First-principles data

r2SCAN meta-GGA run on an O vacancy near the interface of SiO2 on Si(110), 5.5 Å into the amorphous SiO2 from interface 2, at a site bonded to 2 Si (remark: one site in one model; shallow levels aren't counted) finished: Fermi-level-independent charge state within the band gap of Si = 0.00 e